Computed values

r2SCAN+rVV10 run on InIrSe₃(0001) [R-3], outermost layer a half-occupied layer of In, subsurface 3 Se finished: work function φ = 4.95 eV
DFT (r2SCAN) run on Sr₃MgRh₃(0 0 1) [Cmcm], outermost layer SrRh, subsurface Sr finished: work function φ = 2.70 eV